DFT results

We ran harmonic transition-state theory on rev-vdW-DF2 on the reaction of adsorbed NH3 with adsorbed F to give adsorbed NH2 and adsorbed HF on Mo(110) pre-covered with 10.7 F atoms per nm² (simulation cell of 1.12 nm² in the surface plane) (remark: this method missed its lab check on clean surfaces' barriers; the layer rearranges into a higher form than its reference, and a lower one may exist; the layer has a lower arrangement that the search missed) and found that its log10(k_f/s⁻¹) at 200 °C, per site at unit coverages is 1.7, its log10(k_f/s⁻¹) at 300 °C, per site at unit coverages is 3.6 and its log10(k_f/s⁻¹) at 400 °C, per site at unit coverages is 4.9.
We ran harmonic transition-state theory on optB88-vdW//rev-vdW-DF2 on Rh(111): cyclo[CH2CH2CH2CH2CH2CH]* → cyclo[CH2CH2CH2CH2CHCH]* + H* (remark: the same calculation in rev-vdW-DF2 missed its lab check on barriers) and found that its base-10 logarithm of the forward reaction rate constant in s⁻¹ at 200 °C is 7.5, its base-10 logarithm of the forward reaction rate constant in s⁻¹ at 300 °C is 8.4, its base-10 logarithm of the forward reaction rate constant in s⁻¹ at 400 °C is 9.1 and its log10 k_b (s⁻¹ per site, unit coverages) at 300 °C is 5.3.
When the reaction AlHI2* → AlI2* + H* on Al/Sc-terminated Al3Sc(111) is calculated with harmonic transition-state theory on RPBE//rev-vdW-DF2, the base-10 logarithm of the forward reaction rate constant in s⁻¹ at 200 °C is 11.0, the base-10 logarithm of the forward reaction rate constant in s⁻¹ at 300 °C is 11.3, the base-10 logarithm of the forward reaction rate constant in s⁻¹ at 400 °C is 11.6, the log10 k_b (s⁻¹ per site, unit coverages) at 300 °C is 9.9 and the log10 of the reactive sticking coefficient at 300 °C is 0.0.
We ran harmonic transition-state theory on RPBE//rev-vdW-DF2 on the reaction Ta(CH3O)(NH)* → Ta(NH)* + CH3O* on N-terminated ε-TaN(10-11) and found that its base-10 logarithm of the forward reaction rate constant in s⁻¹ at 200 °C is -1.3, its base-10 logarithm of the forward reaction rate constant in s⁻¹ at 300 °C is 1.1, its base-10 logarithm of the forward reaction rate constant in s⁻¹ at 400 °C is 2.7 and its log10 k_b (s⁻¹ per site, unit coverages) at 300 °C is 8.4.
When MoNF_ads + H_ads → MoN_ads + HF_ads on Mo2N(001) (β phase, Mo/N-terminated) is calculated with harmonic transition-state theory on optB88-vdW//rev-vdW-DF2 (remark: the same calculation in rev-vdW-DF2 missed its lab check on barriers; the saddle is only one stage's, and another may be higher; DFT didn't follow the whole path), the log10(k_f/s⁻¹) at 200 °C, per site at unit coverages is -10.5, the log10(k_f/s⁻¹) at 300 °C, per site at unit coverages is -6.3, the log10(k_f/s⁻¹) at 400 °C, per site at unit coverages is -3.4 and the log10 k_b (s⁻¹ per site, unit coverages) at 300 °C is 12.5.
When the reaction Ti(N(CH3)2)(NH2)* → Ti(HN(CH3)2)(NH)* on N/Ti-terminated TiN(100) is calculated with harmonic transition-state theory on RPBE//rev-vdW-DF2, the base-10 logarithm of the forward reaction rate constant in s⁻¹ at 200 °C is -3.4, the base-10 logarithm of the forward reaction rate constant in s⁻¹ at 300 °C is -0.3, the base-10 logarithm of the forward reaction rate constant in s⁻¹ at 400 °C is 1.8 and the log₁₀ of the backward rate constant k_b (s⁻¹) at 300 °C is 5.9.
We ran harmonic transition-state theory on optB88-vdW//rev-vdW-DF2 on SiClF* dissociation to SiF* + Cl* on the CoSi(100) surface exposing both Co and Si (remark: the same calculation in rev-vdW-DF2 missed its lab check on barriers; the saddle has no imaginary mode on a rigid slab) and found that its base-10 logarithm of the forward reaction rate constant in s⁻¹ at 200 °C is 8.8, its base-10 logarithm of the forward reaction rate constant in s⁻¹ at 300 °C is 9.5, its base-10 logarithm of the forward reaction rate constant in s⁻¹ at 400 °C is 10.0 and its log10 k_b (s⁻¹ per site, unit coverages) at 300 °C is 10.9.
We ran harmonic transition-state theory on optB88-vdW//rev-vdW-DF2 on the reaction SiHF2* → SiF2* + H* on Ir(211) (remark: the same calculation in rev-vdW-DF2 missed its lab check on barriers; the saddle is mainly another motion than the bond's breaking) and found that its base-10 logarithm of the forward reaction rate constant in s⁻¹ at 200 °C is 11.7, its base-10 logarithm of the forward reaction rate constant in s⁻¹ at 300 °C is 11.8, its base-10 logarithm of the forward reaction rate constant in s⁻¹ at 400 °C is 11.9 and its log10 k_b (s⁻¹ per site, unit coverages) at 300 °C is 1.2.
We ran harmonic transition-state theory on optB88-vdW//rev-vdW-DF2 on the surface reaction Ru(cyclo[CCHCHCHCHCH])(ads) → Ru(ads) + cyclo[CCHCHCHCHCH](ads) on RuAl(100) (Al termination) (remark: the same calculation in rev-vdW-DF2 missed its lab check on barriers; only an estimate, as no saddle converged) and found that its base-10 logarithm of the forward reaction rate constant in s⁻¹ at 200 °C is 6.0, its base-10 logarithm of the forward reaction rate constant in s⁻¹ at 300 °C is 7.3, its base-10 logarithm of the forward reaction rate constant in s⁻¹ at 400 °C is 8.2 and its log10 k_b (s⁻¹ per site, unit coverages) at 300 °C is 11.4.
We ran harmonic transition-state theory on RPBE//rev-vdW-DF2 on SiH4(a) + F(a) → SiH3(a) + HF(a) on TaSi2(10-12) (Si-terminated) (remark: the surface itself rearranges; the barrier may be far too high, as the path may not begin at the reactant's lowest pose) and found that its log10(k_f/s⁻¹) at 200 °C, per site at unit coverages is -5.2, its log10(k_f/s⁻¹) at 300 °C, per site at unit coverages is -2.0, its log10(k_f/s⁻¹) at 400 °C, per site at unit coverages is 0.2 and its log10 k_b (s⁻¹ per site, unit coverages) at 300 °C is 3.3.
We ran harmonic transition-state theory on optB88-vdW//rev-vdW-DF2 on the reaction H2* → 2 H* on Ru(0001) precovered with 1.3 dmbd per nm² (1.59 nm² cell, dmbd: 2,3-dimethylbutadiene) (remark: the same calculation in rev-vdW-DF2 missed its lab check on clean surfaces' barriers) and found that its base-10 logarithm of the forward reaction rate constant in s⁻¹ at 200 °C is 12.7, its base-10 logarithm of the forward reaction rate constant in s⁻¹ at 300 °C is 12.8, its base-10 logarithm of the forward reaction rate constant in s⁻¹ at 400 °C is 12.9, its log10 k_b (s⁻¹ per site, unit coverages) at 300 °C is 8.7 and its log₁₀ of the reaction probability per gas-surface collision at 300 °C, without blocking by the layer is 0.0.
When the reaction Co(Cp)* → Co* + (Cp)* on Co/Si-terminated CoSi2(110) is calculated with harmonic transition-state theory on r2SCAN+rVV10//rev-vdW-DF2 (remark: the same calculation in rev-vdW-DF2 missed its lab check on barriers), the base-10 logarithm of the forward reaction rate constant in s⁻¹ at 200 °C is 9.5, the base-10 logarithm of the forward reaction rate constant in s⁻¹ at 300 °C is 10.3, the base-10 logarithm of the forward reaction rate constant in s⁻¹ at 400 °C is 10.9 and the log10 k_b (s⁻¹ per site, unit coverages) at 300 °C is 7.2.